Simulation summary

reaction of SiHF(CH₃)₂ with HF to form SiHF₂CH₃ and CH₄ in the gas phase by transition-state theory with Eckart tunneling on PW6B95-D3(BJ)//ωB97X-D3(BJ) (remark: the same calculation in ωB97M-V missed its lab check on rates) → log₁₀ of the rate coefficient in cm³ molecule⁻¹ s⁻¹ at 100 °C in the high-pressure limit -30.3, log₁₀ of the rate coefficient in cm³ molecule⁻¹ s⁻¹ at 200 °C in the high-pressure limit -26.7, log₁₀ of the rate coefficient in cm³ molecule⁻¹ s⁻¹ at 300 °C in the high-pressure limit -24.4, log₁₀ of the rate coefficient in cm³ molecule⁻¹ s⁻¹ at 400 °C in the high-pressure limit -22.7
monoclinic hafnium dioxide, lanthanum substituting for hafnium complexed with silicon substituting for hafnium, charge 0, spin 1/2, about C1 symmetry, nucleus: Hf with 7 O at 2.04 to 2.23 Å, 2.17 Å from the atom with the most spin by PBEsol on HSE06 geometries (remark: a lower, rearranged state exists) → spin-up minus spin-down electron count in the atom's Voronoi cell -0.004 electrons
Mn substituting for Si at the (131) twin boundary in C54 TiSi2, 1.37 solute atoms per nm², with a the shortest axis and c the longest by r²SCAN (remark: not checked against measurements) → most-stable-site segregation energy, bulk TiSi₂ same-site reference, negative when bound -0.79 eV
the reaction SiH4* → SiH3* + H* on Co/Si-terminated CoSi(100) precovered with 1.9 (EtCp) per nm², 1.56 nm² cell by RPBE//rev-vdW-DF2 (remark: it may split as it lands; the saddle has no imaginary mode on a rigid slab; the saddle is mainly another motion than the bond's breaking) → activation barrier relative to the adsorbed reactant 0.11 eV
missing Si atom near the SiO₂/4H-SiC(11̄00) interface, 4-fold C-coordinated site in 4H-SiC, 3.7 Å away from interface 1 by HISS (remark: one site in one model; the same calculation in HSE06 missed its lab check) → position of the -1/-2 charge transition level relative to the valence-band maximum of 4H-SiC 2.74 eV, position of the -2/-3 charge transition level relative to the valence-band maximum of 4H-SiC 3.27 eV
substrate-free ZrO₂ film with a thickness of 8 cation layers, cut parallel to the (011) plane of the polar Pca21 crystal, polar axis ∥ c, H₂O adsorbed on both sides (4 per side per 38 Å² cell), the positive side losing 1 H⁺ per cell to the negative side by one-shot HSE06 on r2SCAN+rVV10 orbitals and geometries (remark: not checked against measurements; the bare film is only metastable) → ΔE per cell for H₂O uptake by the bare film (ΔE < 0 is favorable) -8.665 eV
a-In–Ga–Zn–O with cation ratio In:Ga:Zn = 4:1:1, In atom (with a share of the trapped electrons; neighbours O at 2.15, 2.16, 2.21, 2.21 and 2.32 Å; nearest metal In at 2.96 Å; 2.12 Å from the defect) at an O vacancy (charge 0; the missing O was bonded to 4 In; nearest metals In at 1.8 Å, In at 2.1 Å, In at 2.2 Å, In at 2.8 Å and In at 3.5 Å) by r2SCAN ΔSCF (remark: not checked against measurements; a learned potential made the glass; includes a lasting rearrangement of the glass) → In 3d core-level shift (CLS) from the mean In binding energy in the pristine film -0.24 eV
(101)-oriented alpha-cristobalite SiO₂ with 4.9 Q3 Si-OH surface sites per nm², band of the bend of OH bonded to Si (the higher in wavenumber of 2 such; one mode per cell) at the reacting site before the step O-Ru(C5H5)* + H2O + H2O → O-Ru(OH)* + CpH + H2O (earlier: RuCp2 binds at O-H and loses Cp as CpH), lateral cell size 1.6 nm² by PBEsol (remark: not checked against measurements; rough, from few k-points) → in-plane infrared intensity I_x + I_y per cell 18 km/mol
clean Ge(001)-(2×1) apart from the reaction site, reaction SnH3* → SnH2* + H* (decomposition of an adsorbed fragment; the group's H moves to a surface Ge atom that is bonded to its site, and its Sn atom bonds to a surface Ge atom that is bonded to its site) at neighbouring atoms of two dimers in one row (Ge-SnH3 and Ge-H), 2.56 nm² slab cell by HSE06-D3(BJ)//r2SCAN+rVV10 (remark: r2SCAN+rVV10 missed its lab check on barriers; a state with two lone dangling bonds may have a lower, spin-polarized form) → activation energy 0.30 eV, backward reaction barrier 0.47 eV
a-InZnO (In:Zn = 1:3), Zn atom (bonded to 4 O; 3.46 Å from the defect) at interstitial H (charge -1; as H on metal; nearest metals Zn at 1.5 Å, Zn at 1.8 Å, Zn at 2.1 Å, Zn at 2.7 Å and Zn at 3.1 Å) by r²SCAN (remark: such values missed their lab check; a learned potential made the glass; usually not the lowest form at this charge) → ⁶⁷Zn NQCC (C_Q) -17.8 MHz, asymmetry η_Q of the quadrupole coupling tensor 0.43
unmodified tungsten (110), ordered monolayer of the phosphonic acid C11H23O3P (R-PO(OH)2 → RPO3H* + ½ H2, R = undec-10-enyl), 4.04 molecules/nm², 2 per cell by rev-vdW-DF2 → number of gauche defects in the tails 0 per cell, average number of bonds to the surface 3 per molecule, average O–W bond length (molecule–surface) 2.31 angstrom
2H-aluminium nitride, carbon substituting for nitrogen complexed with germanium substituting for aluminum, charge +1, spin 1/2, about Cs symmetry, nucleus: Al with 3 N at 1.87 to 1.91 Å and 1 C at 1.97 Å, 1.97 Å from the atom with the most spin, mean of 2 alike by r2SCAN on HSE06 geometries (remark: the isotropic part lacks core polarization) → isotropic component of the aluminum-27 hyperfine interaction -18.5 MHz, ²⁷Al dipolar hyperfine coupling b (A_∥ = a_iso + 2b) 3.29 MHz
dissociation of adsorbed CH₄ into adsorbed CH₃ and H on Al(CH₃)-precovered Al/Co-terminated CoAl(110) (6.6 Al(CH₃)/nm²), simulation cell of 0.91 nm² in the surface plane by harmonic transition-state theory on optB88-vdW//rev-vdW-DF2 (remark: the same calculation in rev-vdW-DF2 missed its lab check on clean surfaces' barriers; the layer rearranges into a higher form than its reference, and a lower one may exist; the barrier may be too high, as the path starts above the reactants' lowest state) → common logarithm of the rate constant of the back reaction in s⁻¹ per site, at 300 °C and unit coverages 7.7
wurtzite gallium(III) nitride (#186), tin substituting for gallium complexed with a fluorine interstitial defect, charge +1, spin 1/2, about C1 symmetry, nucleus: Ga with 4 N at 1.95 to 1.96 Å, 2.68 Å from the atom with the most spin by PBEsol on HSE06 geometries (remark: the isotropic part lacks core polarization) → Fermi contact term for ⁶⁹Ga -15.0 MHz, Ga-69 dipolar hyperfine constant A_dip (A∥ = A_iso + 2A_dip) 0.90 MHz
diamond (carbon), substitutional tungsten, charge +1, spin 1/2, about D2d symmetry, nucleus: C with 4 C at 1.53 to 1.55 Å, 4.38 Å from the atom with the most spin, mean of 8 alike by r2SCAN on HSE06 geometries → spin-up minus spin-down electron count in the atom's Voronoi cell 0.000 electrons
beta-Ga2O3 (C2/m), Cl on O's site next to Mg on Ga's site, charge +1, spin 1/2, on the O site with 3 Ga at a mean 1.91 Å and the Ga site with 6 O at a mean 2.00 Å, about C1 symmetry, nucleus: Mg with 5 O at 1.95 to 2.17 Å and 1 Cl at 2.40 Å, part of the defect, 2.17 Å from the atom with the most spin by HSE06 (remark: the sign means little, as η is near 1) → ²⁵Mg quadrupolar coupling constant C_Q 8.63 MHz, asymmetry of the EFG tensor 0.97
Al₃Ni₂ (#164), hafnium diffusion via vacancies, Al-substitutional, in a pair with V_Al, rich limits at Δμ_i = 0 or zero vacancy formation energy, whichever is reached first, without other compounds by RPBE on r2SCAN geometries (remark: the same calculation in r2SCAN missed its lab check; an upper bound; diffusion in real samples may be far faster) → Q with thermal equilibrium vacancies (Ni-rich limit) 2.28 eV, Q with thermal equilibrium vacancies (Al-rich limit) 3.27 eV
bare Ir(111), ordered monolayer of the carboxylic acid C13H23F3O2 (R-COOH → RCOO* + ½ H2, R = 12,12,12-trifluorododecyl), 4.49 molecules per nm², 2 per cell by r2SCAN+rVV10 on rev-vdW-DF2 geometries (remark: not checked against measurements) → work function of the surface without the monolayer 5.64 eV
one additional Cl atom incorporated in an amorphous W₃₆Si₁₄N₅₀ matrix, in one cell, at the most stable site, with nearby atoms W 2.54, W 2.75, N 2.77, N 2.85, W 3.18 Å away, without zero-point energy by r²SCAN (remark: not checked against measurements; a site's energy may be too low, if the glass itself settled; a learned potential made the glass) → solution energy E_sol at the lowest-energy site (per atom, referenced to Cl₂ gas) -1.64 eV
IrO₂ (iridium dioxide) (#136), palladium hopping between interstitial positions by r²SCAN (remark: not checked against measurements) → migration energy along [001] 0.18 eV, activation energy for migration in three dimensions 2.00 eV, formation energy of the highest transition state for Pd migration, referenced to bulk Pd 5.43 eV
the gas-phase ligand exchange CoCl2 + SiH2I2 → CoClI + SiH2ClI by transition-state theory with Eckart tunneling on r2SCAN-D4//ωB97X-D3(BJ) (remark: not checked against measurements) → log₁₀ of the rate coefficient in cm³ molecule⁻¹ s⁻¹ at 100 °C in the high-pressure limit -15.7, log₁₀ of the rate coefficient in cm³ molecule⁻¹ s⁻¹ at 200 °C in the high-pressure limit -15.3, log₁₀ of the rate coefficient in cm³ molecule⁻¹ s⁻¹ at 300 °C in the high-pressure limit -15.1, log₁₀ of the rate coefficient in cm³ molecule⁻¹ s⁻¹ at 400 °C in the high-pressure limit -14.9
parallel bilayer of GaSe-type AlSe on HfSe2 sliding from AbC AbbA to AbC BccB stacking, stacking order: bottom → top, anions: uppercase, in-plane lattices: strained to match by LDA (remark: not checked against measurements; the LDA lacks long-range dispersion) → interlayer binding energy (in AbC AbbA stacking) 11.14 meV/Å²
a-InZnO (In:Zn = 1:2), In atom (bonded to 6 O; 3.20 Å from the defect) at interstitial H (charge -1; as H on metal; nearest metals In at 1.9 Å, Zn at 2.0 Å, In at 2.2 Å, In at 3.2 Å and In at 3.2 Å) by r²SCAN (remark: not checked against measurements; a learned potential made the glass; usually not the lowest form at this charge; without the cell's charged background, about 0.2 eV higher per unit of positive charge; with the core hole its sign may differ) → initial-state In 1s core-level binding energy shift relative to the In average in the defect-free film -0.14 eV, In 1s binding energy shift in the initial-state approximation, relative to the same atom without the defect -0.11 eV
H-covered 4H-SiC(0001) with one adatom bound to each topmost Si, etch step (*C)3Si• + CF4(g) → (*C)3SiF + CF3(g) (the dangling bond taking F from CF4), periodic slab with a lateral area of 0.98 nm² by transition-state theory on HSE06-D3(BJ)//r2SCAN+rVV10 (remark: this method missed its lab check on barriers; on the hexagonally stacked one of this polytype's two terraces; semilocal DFT tends to lower or remove radicals' barriers) → base-10 logarithm of the reaction rate in s⁻¹ per unoccupied site, starting from the gaseous reactant at 1 Torr and 25 °C -16.9, base-10 logarithm of the reaction rate in s⁻¹ per unoccupied site, starting from the gaseous reactant at 1 Torr and 250 °C -8.2, base-10 logarithm of the reaction rate in s⁻¹ per unoccupied site, starting from the gaseous reactant at 1 Torr and 600 °C -3.3, log10(k/s⁻¹) for barrier crossing from the adsorbed state at 25 °C -8.7
vapor-phase conversion of TaF₅ to Ta(CH₃C(O)O)F₄ by protonolysis with CH₃C(O)OH (byproduct HF) by ωB97X-D3(BJ) → entropy of reaction at 298 K and 1 bar -30.1 J/(mol K), change in zero-point energy on reaction -7.5 kJ mol⁻¹
a-In–Ga–Zn–O with cation ratio In:Ga:Zn = 5:1:6, Zn atom (bonded to 4 O; 3.77 Å from the defect) at an O vacancy holding one H (charge +1; as H on metal; the missing O was bonded to 2 In and 1 Ga; nearest metals Ga at 1.8 Å, In at 2.5 Å, In at 2.5 Å, Zn at 3.2 Å and In at 3.6 Å) by LAK on r2SCAN geometries (remark: such values missed their lab check; a learned potential made the glass) → ⁶⁷Zn NQCC (C_Q) -21.2 MHz
Si-doped AlN (P63mc, 2.78% of Al sites substituted, 1.3×10²¹ cm⁻³), neutral dopants repeated periodically, r2SCAN lattice constants of the undoped host, site symmetry m (C_s), SOC neglected by r²SCAN (remark: not checked against measurements; another form is close in energy, and other methods may prefer it) → zone-folding-corrected conduction-band group velocity relative to the undoped band's, at the Fermi level that one electron per dopant would give 0.96, spectral weight of the unfolded conduction band at the level corresponding to one electron per dopant 86 %, fraction of conduction-band weight on silicon at the level one electron per dopant would fill to 5.8 %, replaced-atom character of the undoped conduction band at the energy corresponding to a filling of one electron per dopant 1.8 %
diamond cubic elemental silicon (#227), antimony–vacancy pair, ground-state configuration in each charge state by HSE06 (remark: the spin is unsure) → (0/−1) thermodynamic transition level above the valence band edge 0.79 eV, linear pressure coefficient of ε(0/-1) − E_VBM -21 meV/GPa, pressure derivative of the (0/-1) level depth below the conduction-band minimum 4 meV/GPa
dissociation of adsorbed PH into H and P on the mixed Mo/Si-terminated (110) surface of tetragonal MoSi₂ by harmonic transition-state theory on rev-vdW-DF2 (remark: this method missed its lab check on barriers; the saddle is mainly another motion than the bond's breaking) → log₁₀ of the forward rate constant k_f (s⁻¹) at 200 °C 11.0, log₁₀ of the forward rate constant k_f (s⁻¹) at 300 °C 11.4, log₁₀ of the forward rate constant k_f (s⁻¹) at 400 °C 11.6, common logarithm of the rate constant of the back reaction in s⁻¹ per site, at 300 °C and unit coverages 4.5
gas-phase dissociative electron capture by [MoO₂Cl₂(thf)] producing a free O atom and [MoOCl₂(thf)]⁻ in the form of a weakly bound ion–molecule complex, thf: tetrahydrofuran by r2SCAN-D4//ωB97X-D3(BJ) (remark: not checked against measurements) → E_th (thermochemical, 0 K) 4.71 eV
AlSc (#221), suspended (110)-oriented film, 0.48 nm in thickness,, number of atomic layers: 2, T: 300 K, transport axis: [001] by RPBE on rescaled r2SCAN geometries (remark: not checked against measurements) → ballistic conductance per unit width at E − E_F = -0.2 eV 3.13 G₀/nm, ballistic conductance per unit width at E − E_F = -0.1 eV 3.31 G₀/nm, ballistic conductance per unit width at E − E_F = +0.1 eV 4.11 G₀/nm, ballistic conductance per unit width at E − E_F = +0.2 eV 3.81 G₀/nm
a-InZnO (In:Zn = 2:1), In atom (bonded to 4 O; 3.48 Å from the defect) at an O vacancy holding two H (charge +2; as one H on metal and a hydroxyl; the missing O was bonded to 4 In; nearest metals In at 1.9 Å, In at 2.4 Å, In at 2.5 Å, In at 2.9 Å and Zn at 3.5 Å) by r²SCAN (remark: such values missed their lab check, which had only other elements; a learned potential made the glass) → ¹¹⁵In C_Q 364 MHz, asymmetry η_Q of the quadrupole coupling tensor 0.12